DFT results

We ran Stillinger-Weber (force field) on ZnHg₅Te₆ (P31m) and found that its shear modulus (VRH average) is 15.30 GPa, its VRH-averaged elastic modulus E is 41.12 GPa, its frequency of the highest optical mode at Γ in the computed cell is 249.8 cm-1, its enthalpy of mixing ΔH_mix from the P63mc end members ZnTe and HgTe is 2.998 meV per atom, its νH is 0.344 and its longitudinal sound speed in the polycrystalline material is 2.881 km s⁻¹.
When LiLuS₂ (R-3m) is calculated with DFT-PBEsol, the shear modulus (VRH average) is 36.30 GPa, the VRH-averaged elastic modulus E is 89.20 GPa, the single-crystal elastic constant C11 is 128.8 GPa, the single-crystal elastic constant C12 is 31.85 GPa, the single-crystal elastic constant C13 is 24.72 GPa and the single-crystal elastic constant C33 is 84.32 GPa.
When PbGe₃STe₂Se (Cm) is calculated with PET-OMat-S (machine-learned potential), the shear modulus (VRH average) is 14.15 GPa, the VRH-averaged elastic modulus E is 36.69 GPa, the frequency of the highest optical mode at Γ in the computed cell is 212.9 cm-1, the νH is 0.297, the longitudinal sound speed in the polycrystalline material is 2.859 km s⁻¹ and the transverse elastic wave velocity in the polycrystal is 1.537 km s⁻¹.
We ran PET-OMAD-S (machine-learned potential) on KNaCuS₂ (Cmc2₁) and found that its shear modulus (VRH average) is 17.34 GPa, its VRH-averaged elastic modulus E is 44.81 GPa, its frequency of the highest optical mode at Γ in the computed cell is 305.3 cm-1, its νH is 0.292, its longitudinal sound speed in the polycrystalline material is 4.486 km s⁻¹ and its transverse elastic wave velocity in the polycrystal is 2.431 km s⁻¹.